Computed values

(2×1)-reconstructed Si(100) surface with each dimer atom capped by a single I, etch step (*Si)2(*SiI)SiI + H2O(g) + H2O(g) → (*Si)2(*SiI)Si(OH) + HI(g) + H2O(g) (H2O replacing I, with a second H2O as the proton's relay), 1.18 nm² supercell; r2SCAN+rVV10 (remark: includes the strain of a crowded layer; so low a frequency is only rough); lower bound on the transition state's imaginary frequency 50 cm-1
fluorinated β-Ga$_2$O$_3$(010) with 2.9 terminal and 8.7 bridging F per nm², etch step *GaF2 + *O + HF(g) + H2O(g) → *GaF2-F + *O-H + H2O(g) (HF splitting its H-F bond over GaF2 and O, with H2O as the proton's relay), at a site with one Ga that starts bonded to F at 1.75, F at 1.99, O at 1.87, O at 1.87 and O at 2.05 Å, 1.37 nm² cell; r2SCAN+rVV10 (remark: the surface is metastable, as it has a lower form; so low a frequency is only rough); lower bound on the transition state's imaginary frequency 174 cm-1
bare surface of noncrystalline InGaZnO$_4$, etch step COF2(g) → COF (on 1 Ga and 1 O) + F (on 2 Zn), with the surface's O-Ga and In-O formed (COF2 breaking its C-F bond), 1.16 nm² supercell; r2SCAN+rVV10 (remark: one patch of a glass that a learned potential made; the saddle covers only a later part of the step; so low a frequency is only rough); lower bound on the transition state's imaginary frequency 62 cm-1
(2×1)-reconstructed Ge(100) surface with each dimer atom capped by a single H, etch step (*Ge)2(*GeH)GeCl + HF(g) → (*Ge)2GeClF + *GeH2 (HF breaking the Ge-Ge dimer bond), 1.28 nm² supercell; r2SCAN+rVV10 (remark: so low a frequency is only rough); lower bound on the transition state's imaginary frequency 174 cm-1